{"formula": "ScIr2 on ZnS(001)", "xc": "r²SCAN", "interface energy per unit area [J/m²]": -0.04}